## Zn4SeS3 (P-43m), Na on Zn's site, an ordered alloy
r2SCAN with HSE06 band edges results
remark: a further charge may be stable; this method missed its lab check
most positive stable charge state: 0.00 e
lowest stable charge state: -1 e